Within DFT-HSE06, TiNbCr4 (F-43m) (remark: without LO-TO splitting) is found to have a maximum zone-center phonon frequency (no LO-TO splitting) of 422 cm⁻¹.